ZrSiO4 in I41/amd, Rh on Si's site; HSE06; nearest-neighbor Rh-O distance (charge state +2): 1.74 Å; Δr(Rh) from the lattice site, q = +2: 0.30 Å; nearest-neighbor Rh-O distance (charge state +1): 1.78 Å; Δr(Rh) from the lattice site, q = +1: 0.00 Å; nearest-neighbor Rh-O distance (charge state 0): 1.84 Å; Δr(Rh) from the lattice site, q = 0: 0.01 Å
solid Sm(C2H12B2N)3(thf) (C2H12B2N has SMILES [BH3-][N+]([BH3-])(C)C), molecular crystal, space group Pca21, 8 formula units per primitive cell; rev-vdW-DF2 (remark: this method missed its lab check on differences between like compounds; this functional's sublimation energies depend on the pseudopotentials); ΔE_sub (static, no vibrations): 142.1 kJ/mol; estimated sublimation enthalpy ΔH_sub at 298 K (static ΔE_sub − 2RT): 137.2 kJ/mol; energy required to separate the crystal into isolated molecules frozen at their crystal geometry: 148.4 kJ/mol; conformational energy change from the in-crystal to the relaxed gas-phase geometry: -6.2 kJ/mol
zincblende gallium(III) arsenide in F-43m, Pt in an interstitial position (Pt_i), charge +1, spin 1/2, about C1 symmetry, nucleus: As with 1 Pt at 2.36 Å and 3 Ga at 2.44 to 2.75 Å, with the most spin; HSE06 (remark: the isotropic part lacks core polarization; in a test radical the isotropic part was over 25% off the all-electron value); ⁷⁵As hyperfine principal component A1 (ordered by increasing magnitude): -87.9 MHz; ⁷⁵As hyperfine principal component A2 (ordered by magnitude): -93.2 MHz; ⁷⁵As hyperfine principal component Azz (largest in magnitude): 345 MHz
silicon carbide (SiC) in F-43m, phosphorus on the silicon sublattice at the C-core 90° Shockley partial dislocation, Burgers vector 1/6⟨112⟩, line along ⟨110⟩, glide plane (111), core structure: glide set, with the double-period reconstruction, one defect per 12.3 Å of line; dielectric-dependent r2SCAN hybrid on r2SCAN geometries (remark: the same calculation in r2SCAN missed its lab check in Si); Eb to the dislocation (q = +1, Eb > 0 attractive): 0.30 eV
V_O with added H near the a-HfO2/a-Al2O3 interface, a-Al2O3 side of interface 1, d = 0.1 Å; HSE06 (remark: one site in one model; a metastable level; this method missed its lab check); (0/-1) charge transition level above the a-HfO2 VBM: 4.42 eV
fluorinated β-Ga2O3(010), θ(F) = 11.6 nm⁻², reaction Ga(dmae)2* + F* + Hdmae(g) → Ga(dmae)3* + HF(g) (dmae = 2-dimethylaminoethoxide) at a top Ga atom (originally bonded to 3 F and 2 O), 1.37 nm² slab cell; ωB97M-V//r2SCAN+rVV10 (remark: not checked against measurements; a state may be metastable; crowded by its periodic images; the surface is metastable, as it has a lower form); ligand-uptake reaction energy: -0.47 eV
threefold-coordinated Si with back bonds to one Ge, one O and one Si near the interface of HfO2/SiO2 on Si-strained Si0.5Ge0.5(001), 0.4 Å into the Si0.5Ge0.5 from interface 4, the lower (001) face of Si0.5Ge0.5 against SiO2, total charge 0, reaction: among the atoms of Si• + HF, a step that breaks Hf-F and forms Si-F; HSE06 + transition-state theory with a kT/h prefactor (remark: one path at one site in one model; a more direct path may be much lower; the reactants have a lower arrangement; not checked against measurements); log10 k_fwd [s⁻¹] at 125 °C: -7.2; log10 k_fwd [s⁻¹] at 400 °C: 1.2
Si(100)-(2×1):H with one H per dimer atom, etch step F2(g) → F (on the site's neighbour Si) + F (on the site's neighbour Si), with the surface's Si-Si and Si-Si parted (the first reaction of F2 near the C-Si back bond of (*Si)2(*SiH)CH; C in place of the reacting Si atom), A_cell = 1.18 nm²; HSE06-D3(BJ)//r2SCAN+rVV10 (remark: its k-points omit Γ, so the gap may be too wide); calculated energy gap Eg of the thin slab with its surface states prior to the reaction: 2.08 eV; highest occupied level of the slab relative to the vacuum level before reaction: -5.43 eV; lowest unoccupied level of the slab relative to the vacuum level before reaction: -3.35 eV; calculated thin-slab energy gap with the products still on the surface, taking surface states into account: 1.02 eV